DFT results

The (001) surface of HfTa4C5 (I4/m) (8.9 Å film) was studied in HSE06 hybrid DFT (remark: doubtful), where its density of states within about 0.2 eV of the Fermi level equals 0.247 states/eV per atom.

Within HISS, a (11$\bar{2}$0)-oriented surface of trigonal Ni$_{2}$RuW$_{2}$Si$_{4}$ (P3m1) (5.9 Å film) is found to have a density of states within about 0.2 eV of the Fermi level of 0.308 states/eV per atom.

Within MVS, Fe2Zr2CSi2 (C2/m) is found to have a density of states within about 0.2 eV of the Fermi level of 0.462 states/eV per atom.

The (100) surface of Ti2Ni2Sn (P42/mnm) (6.7 Å film) was studied in GGA-PBEsol, where its density of states within about 0.2 eV of the Fermi level equals 0.890 states/eV per atom.

The (101) surface of tetragonal BaFe2As2 (I4/mmm) (7.5 Å film) was studied in GGA-PBEsol, where its density of states within about 0.2 eV of the Fermi level equals 0.797 states/eV per atom, its spin polarisation near the Fermi level equals -29.95 % and its largest spin moment on one atom equals 1.862 μB.

Within HSEsol+SOC, a (101)-oriented surface of tetragonal CuAu (I4$_{1}$/amd) (10.3 Å film) is found to have a density of states within about 0.2 eV of the Fermi level of 0.240 states/eV per atom.

Within optPBE-vdW, rhombohedral Zn$_{2}$CuRu (R$\bar{3}$m) (remark: doubtful) is found to have a density of states within about 0.2 eV of the Fermi level of 0.490 states/eV per atom.

Within vdW-DF-cx, monoclinic InPt$_{5}$ (C2/m) is found to have a density of states within about 0.2 eV of the Fermi level of 0.936 states/eV per atom.

The (110) surface of Co3CuAl4 (P4/mmm) (4.0 Å film) was studied in GGA-PBEsol, where its density of states within about 0.2 eV of the Fermi level equals 1.148 states/eV per atom.

tetragonal Zn$_{2}$Ni$_{3}$W (P4/mmm) was studied in r2SCAN+SOC, where its density of states within about 0.2 eV of the Fermi level equals 0.541 states/eV per atom.

Within r2SCAN meta-GGA, the (001) surface of CuSn2 (Pnma) (5.9 Å film) is found to have a density of states within about 0.2 eV of the Fermi level of 0.451 states/eV per atom.

Within GGA-PBEsol, a slab model of the (10$\bar{1}$1) surface of Ni$_{7}$Nb$_{6}$ (about 8 Å thick, with Ti for the outermost Nb) is found to have a density of states within about 0.2 eV of the Fermi level of 1.234 states/eV per atom.

Within HSE06 hybrid DFT, a (100) film of Sc4Ga2O (about 8 Å thick (on the ordered crystal's own axes), with Lu for the outermost Sc) is found to have a density of states within about 0.2 eV of the Fermi level of 0.490 states/eV per atom.

Within r2SCAN meta-GGA, a (11$\bar{2}$0)-oriented surface of hexagonal trinickel carbide (P6$_{3}$22) (6.8 Å film) is found to have a density of states within about 0.2 eV of the Fermi level of 0.714 states/eV per atom.

Within HSE06 hybrid DFT, a (001)-oriented surface of TiNi martensite (4.6 Å film) is found to have a density of states within about 0.2 eV of the Fermi level of 0.454 states/eV per atom.

A (010)-oriented surface of orthorhombic BiRh$_{6}$Mg$_{5}$ (Cmmm) (13.2 Å film) was studied in GGA-PBEsol, where its density of states within about 0.2 eV of the Fermi level equals 0.462 states/eV per atom.